We ran revPBE on CoFe(010) surface (Cmme, no. 67) (6.0 Å film) and found that its work function Φ is 4.51 eV.

When CdZnAlGa3O8 (R3m) is calculated with MACE-MPA-0 (machine-learned potential), the bulk elastic modulus is 161 GPa.

When lead monosulfide(11-20) surface (P63mc, no. 186) (6.2 Å film) is calculated with GGA-PBEsol, the surface energy is 0.49 J/m².

When a sheet of SnPtS4 is calculated with r²SCAN, the theoretical E_g is 1.47 eV.

When a sheet of beta-GaSe (P63/mmc) (2 layers) is calculated with HSE06@PBE, the CBM depth below vacuum is 3.52 eV. Measurements on GaSe (phase not stated) find an electron affinity of 3.35 eV.

We ran SCAN on ordered W0.5Mo0.5S0.5Te1.5 (Imm2, no. 44) and found that its hole effective mass (harmonic mean over directions) is 0.596 m₀.

We ran PBE+D3(BJ) on Mg2ZnSTe2(11-20) surface (P3m1, no. 156) (6.5 Å film) (remark: doubtful: it includes the strain energy of another functional's geometry) and found that its surface energy is 0.44 J/m².

When ordered SnSi1.5Ge1.5C(11-20) surface (R3m, no. 160) (7.5 Å film) is calculated with GGA-PBEsol, the work function Φ is 4.46 eV.